First-principles data

## HfZrNi₂Sn₂ (space group R3m), (112̄0) face, 4.3 Å thin film
PBE results
ionization potential: 4.09 eV